First-principles data

Pt2In3 in P-3m1, -4.5% uniaxial strain along [0001]
functional: SCAN
calculated band gap: 0.00 eV

Y4SiSe3 in I4/mmm
functional: HSE06
calculated band gap: 0.00 eV

MgAg2ZrSe4 in I-4, +2.4% biaxial strain in the (001) plane
functional: LDA
hole mass (harmonic mean over directions): 1.014 m_e

Sc2InS in R3m
functional: MACE-MPA-0 (machine-learned potential)
lowest optical phonon at the zone centre (negative if imaginary): 83.02 cm⁻¹

Lu2Ge2O5 in P-3m1, on the lattice of Sc2Ge2O5
functional: SG4
remark: doubtful: the k-mesh, or the interpolation on it, may be too coarse
onset of strong absorption (10 per μm): 2.262 eV

SnHg4S5 in P3m1
functional: HSE06
remark: doubtful: it includes the strain energy of another functional's geometry
formation energy: -0.19 eV/atom

Ta4Te7S in Pm, +4.5% biaxial strain in the (001) plane, other dimensions held
functional: r2SCAN+D3(BJ)
density of states within about 0.4 eV of the Fermi level: 0.546 states/eV per atom
energy relative to the unstrained cell: 46.52 meV/atom
mean in-plane stress, positive in tension: 5.860 GPa

As4S3Te3 in Cm
functional: r2SCAN+rVV10
hole mass (harmonic mean over directions): 0.465 m_e

FeRh4ZnCd2 in P4/mmm
functional: r2SCAN
remark: not the ground state
density of states within about 0.2 eV of the Fermi level: 0.562 states/eV per atom
spin polarisation near the Fermi level: -17.60 %
largest spin moment on one atom: 3.526 μB
orbital moment of the most magnetic element: 0.072 μB

C6H16Cu2N2O12 in P-1
functional: rVV10
lowest optical phonon at the zone centre (negative if imaginary): 46.81 cm⁻¹

Zr2Si in P4/nmm
functional: WC
density of states within about 0.2 eV of the Fermi level: 0.652 states/eV per atom

FeNi5 in P4/mmm, +3% biaxial strain in the (001) plane
functional: HSEsol
calculated band gap: 0.00 eV

PtPdGeSi in Pm, -2% uniaxial strain along [001]
functional: r2SCAN
volume: 15.5 Å³/atom

Hf3B2N in P-3m1
functional: rev-vdW-DF2
density of states within about 0.2 eV of the Fermi level: 0.272 states/eV per atom

CsCuBr3 in I4/mmm
functional: PBEsol
bulk modulus: 17 GPa

ZrTiPd2Si2 in R3m, +0.8% biaxial strain in the (11-20) plane
functional: PBEsol
remark: doubtful
electron effective mass: 0.94 m_e

SnAl2GeP4 in Amm2, Amm2 order with 0% unlike pairs
functional: PBEsol
volume: 20.7 Å³/atom

Ba2ScAuO6 in Fm-3m
functional: PBEsol
remark: doubtful
hole mass (harmonic mean over directions): 1.215 m_e

Ga5P2AsSb2 in R3m
functional: PBEsol
formation energy: -0.20 eV/atom

2H-CuGaO2
functional: PBEsol
calculated band gap: 0.97 eV
experimental value: CuGaO2 (delafossite): optical gap = 3.6 eV (direct absorption edge)

Ru2Ni in Cmcm
functional: MACE-MPA-0 (machine-learned potential)
lowest optical phonon at the zone centre (negative if imaginary): 123.8 cm⁻¹

Cr2TaMoC4 in Pmm2, +1.5% uniaxial strain along [010], other dimensions held
functional: r2SCAN
density of states within about 0.2 eV of the Fermi level: 0.482 states/eV per atom
energy relative to the unstrained cell: 5.175 meV/atom
uniaxial stress, positive in tension: 11.53 GPa

Hg3Zn4Te7 in R3m, -4.5% biaxial strain in the (0001) plane, other dimensions held
functional: BEEF-vdW
energy relative to the unstrained cell: 38.70 meV/atom
mean in-plane stress, positive in tension: -4.474 GPa

SmAgAuGa2 in P4/nmm
functional: SevenNet-0 (machine-learned potential)
formation energy: -0.48 eV/atom